r2SCAN+U predicts that Ca2CeMoO6 (P21/c) has a magnitude of C$_Q$(Mo) of 6.15 MHz and a frequency of the uppermost Mo NQR line of 1.83 MHz.